DFT results

Formula  Space group  System  Functional  Remark  Surface energy γ [J/m2]  measured
Li2CaSiO4  I-42m  (100) surface, 10.0 Å film  DFT (PBEsol)  -  1.03  -
CsKS  F-43m  (110) surface, 13.7 Å film  DFT (PBEsol)  -  0.20  -
AsCdPSn  R3m  (11-20) surface, thickness t = 4.2 Å  DFT (PBEsol)  -  0.38  -
gallium aluminum arsenide Ga3AlAs4  P3m1  (11-20) surface, thickness t = 6.0 Å  PET-OMAD-S (machine-learned potential)  -  0.64  -
strontium cadmium fluoride SrCdF4  R-3m  (11-20) surface, thickness t = 7.9 Å  PET-MAD-S 1.6 (machine-learned potential)  -  0.58  -
Mn2Ru3 intermetallic  Immm  (001) surface, thickness t = 6.6 Å  DFT (PBE)  not the ground state  2.66  -
TaNbN2  Imm2  (010) surface, 7.2 Å film  DFT (PBE)  -  3.19  -
CSSiZn  R3m  (11-20) surface, thickness t = 9.9 Å  DFT (PBEsol)  -  0.91  -
hexagonal Gd2O3  -  (0001) surface, thickness t = 5.8 Å  MACE-MPA-0+D3(BJ) (machine-learned potential)  -  1.13  -
STeZn2  R3m  (11-20) surface, thickness t = 8.1 Å  SevenNet-0 (machine-learned potential)  -  0.16  -
B20 CoSi  -  (001) surface, thickness t = 11.1 Å  revPBE  doubtful: it includes the strain energy of another functional's geometry  1.75  -
CdSeTeZn  P3m1  (11-20) surface, thickness t = 4.3 Å  MACE-MPA-0 (machine-learned potential)  -  0.18  -
rock-salt HfN  Fm-3m  (001) surface, thickness t = 4.5 Å  DFT (PBE)  -  1.47  -
O2Si  Pna21  (100) surface, thickness t = 12.7 Å  r2SCAN meta-GGA  doubtful: it includes the strain energy of another functional's geometry  2.19  O2Si (phase not stated): mean surface energy = 0.3 J/m²
β-Ge2Mo  -  (101) surface, thickness t = 15.5 Å  PET-OMat-S (machine-learned potential)  -  1.45  -
clausthalite (PbSe)  -  (001) surface, thickness t = 12.3 Å  r2SCAN meta-GGA  doubtful: it includes the strain energy of another functional's geometry  0.21  -
Ni2Ge3  P-3m1  (10-10) surface, 3.5 Å film  DFT (PBE)  -  1.15  -
TiAl2 intermetallic  Cmmm  (010) surface, thickness t = 6.0 Å  DFT-LDA  -  1.95  -
Pb2SSe  P4/mmm  (110) surface, thickness t = 6.1 Å  DFT (PBE)  -  0.11  -
cubic AsB  F-43m  (110) surface, thickness t = 20.4 Å  DFT-LDA  doubtful: it includes the strain energy of another functional's geometry  1.82  -
B27 SiTi  -  (100) surface, thickness t = 13.1 Å  PET-OMat-S (machine-learned potential)  -  2.27  -
Co3Mn intermetallic  Pm-3m  (111) surface, thickness t = 5.9 Å  RPBE  doubtful: it includes the strain energy of another functional's geometry  2.18  -
Ti3MoN2  Imm2  (010) surface, 4.2 Å film  DFT (PBEsol)  -  2.06  -
tungsten molybdenum silicide WMo2Si6  C222  (001) surface, thickness t = 13.2 Å  SevenNet-0 (machine-learned potential)  -  0.94  -